Be2CuCa2P3 (P63/mmc) by r2SCANh => theoretical band gap 0.46 eV
IrY6O12 (R-3) by r2SCAN => free path beyond which half of the heat is carried at 300 K by the Boltzmann equation in r2SCAN 45.0 nm, share of the heat-carrying phonons' scattering that is by four-phonon collisions at 300 K by the Boltzmann equation in r2SCAN 7.1 %